Simulation summary

formula & symmetry & system & functional & remark & result & observed \\
\hline
Ta4ReTe10 & Cm & - & PBEsol & - & density of states within about 0.4 eV of the Fermi energy 0.520 states/eV per atom & - \\
WMoO₆ & R3m & under biaxial strain of -1% in the (0001) plane & PBEsol & - & m_e* 0.77 m₀ & - \\
Ag₂Te₂Se & C2/m & under biaxial strain of -3% in the (001) plane & LDA & - & calculated energy gap 0.0 eV & - \\
Cu₂MnSiSSe₃ & Cm & lattice fixed to that of Cu₂CdSiSSe₃ & PBEsol & - & magnetization M 0.6 Bohr magnetons per atom & - \\
Nb6V5Ni & Immm & - & PBEsol & without LO-TO splitting & top zone-centre optical mode 270 cm-1 & - \\
Ga₃Al₃Sb₂PAs₃ & Cm & uniaxially strained by +3% along [100], zero transverse strain & r²SCAN & - & hole effective mass (harmonic mean over directions) 0.186 m₀; energy relative to the unstrained structure 8.625 meV/atom; σ (uniaxial, tension positive) 3.777 GPa & - \\
RbIrS2 & P-3m1 & - & PBEsol & - & θ_D^el 297.1 K & - \\
Fe₂Pt & C2/m & at 9 gigapascals & LDA & - & magnetization M 1.8 Bohr magnetons per atom & - \\
Ni₂Ge & P6̄2m & - & MACE-MPA-0 (machine-learned potential) & doubtful: it relaxed to a cell whose proportions differ from the given one's by over 8% & ΔE_f -0.3 eV atom⁻¹ & Ni2Ge (Pnma): formation enthalpy = -110.1 kJ/mol \\
La₆SbBi₅ & C2/m & under uniaxial strain of +1.5% in the [100] direction & PBEsol & - & density of states within about 0.4 eV of the Fermi energy 0.214 states/eV per atom; energy relative to the unstrained structure 1.320 meV/atom; σ (uniaxial, tension positive) 0.828 GPa & - \\
Mg₂LaTaO₆ & R3̄ & under uniaxial strain of +3% in the [112̄0] direction & HSE06 & doubtful: two programs disagree under PBEsol & m_e* 0.84 m₀ & - \\
K₅CuO₂Te & P4/mmm & - & PBEsol & without LO-TO splitting & top zone-centre optical mode 627 cm-1 & - \\
TaW₄Cr₄ & I4/mmm & - & r²SCAN & - & bulk elastic modulus 282 GPa & - \\
BaVCl₆ & R3̄ & uud state & BLYP & - & magnetization M 0.0 Bohr magnetons per atom & - \\
MnFe2Al3 & Cmmm & - & OFR2 & - & magnetization M 0.5 Bohr magnetons per atom & - \\
LaSn₂BiO₆ & R3̄ & under uniaxial strain of +1.5% in the [112̄0] direction & PET-OMAD-S (machine-learned potential) & - & volume 16 Å^3/atom & - \\
Pt₇Cu & Fm3̄m & (001) plane strained biaxially by +3%, remaining dimensions unchanged & PET-OMat-S (machine-learned potential) & - & energy relative to the unstrained structure 37.08 meV/atom; avg. in-plane stress (+ = tension) 12.14 GPa & - \\
Y2CrPt3Si4 & P-4m2 & - & PBEsol & - & volume 17 Å^3/atom & - \\
HfTi₅Sn₄ & P4/m & under biaxial strain of +0.75% in the (001) plane & r²SCAN & - & density of states within about 0.2 eV of the Fermi energy 0.842 states/eV per atom; energy relative to the unstrained structure 1.068 meV/atom; avg. in-plane stress (+ = tension) 1.496 GPa & - \\
Cu2Te & C2/m & - & r2SCAN+D3(BJ) & - & length of lattice vector a 7.785 Å; cell length b 3.878 Å; c-axis length 7.409 Å; ρ_calc 7.665 g cm⁻³; average nearest-neighbor distance 2.515 Å; angle β between the conventional lattice vectors a and c 99.41 ° & Cu2Te (phase not stated): density = 7.27 g/cm³ \\
SnSi6C3Ge4 & Cm & +0.75% uniaxial strain along [100] & r²SCAN & - & density of states within about 0.4 eV of the Fermi energy 0.162 states/eV per atom & - \\
Y2Hf2Ir3 & R-3m & - & PBEsol & - & ΔE_f -0.9 eV atom⁻¹ & - \\
SrC2 & C2/m & - & PBEsol & - & ε(0) 9 & - \\
Sr₂HfBiO₆ & P1̄ & - & optPBE-vdW & doubtful: it includes the strain energy of another functional's geometry & ΔE_f -2.8 eV atom⁻¹ & - \\